{"formula": "CuH", "sg": "P63mc", "case": "(10-10) surface, ending in CuH over CuH", "xc": "r²SCAN", "surface energy [J/m²]": 0.6}
{"formula": "defect chalcopyrite zinc gallium selenide (110)", "case": "top layer half a layer of GaSe2, then Se, from the bulk band edges", "xc": "HSE06", "electron affinity [eV]": 4.4}
{"formula": "TaS4", "sg": "C2/c", "case": "(10-1) surface, ending in S over 2 S and S, from the bulk band edges", "xc": "r2SCAN+rVV10", "electron affinity [eV]": 3.9}
{"formula": "Rh14Sr5B10 (010)", "sg": "#69", "case": "top layer 5 B, then 10 Rh and, on the other side, top layer Sr5Rh4, then 5 B", "xc": "r²SCAN", "mean surface energy [J/m²]": 1.82, "mean tensile surface stress averaged over directions [N/m]": 1.0}
{"formula": "monoclinic ZrO2", "sg": "P21/c", "case": "Sr on Zr's site next to Sr on Zr's site", "xc": "r²SCAN", "binding energy (positive if they attract) (Sr_Zr(-2) + Sr_Zr(-2) → Sr_Zr–Sr_Zr(-4)) [eV]": -0.54}
{"formula": "sulvanite-type NbCu3Te4", "case": "point defect Mg_Cu, defect formation energy minimized over growth conditions", "xc": "r2SCAN+rVV10 with HSE06 band edges", "remark": "further charges may be stable", "formation energy with Fermi level in mid gap [eV]": 1.15}
{"formula": "gamma-Ge3N4", "sg": "Fd-3m", "case": "Al on Ge's site, site 16d at 0.5 0.5 0.5", "xc": "r2SCAN with HSE06 band edges", "remark": "further charges may be stable", "transition level above valence band (0/-1) [eV]": 0.39, "transition level below conduction band (0/-1) [eV]": 3.05}
{"formula": "Cu3GaAl2Se6", "sg": "C2", "case": "Se vacancy, site 4c at 0.08 0.12 0.17", "xc": "DD-RSH-CAM", "transition level above valence band (+2/0) [eV]": 0.81, "transition level below conduction band (+2/0) [eV]": 1.79, "transition level above valence band (0/-1) [eV]": 1.70, "transition level below conduction band (0/-1) [eV]": 0.90, "transition level above valence band (-1/-2) [eV]": 2.20, "transition level below conduction band (-1/-2) [eV]": 0.40}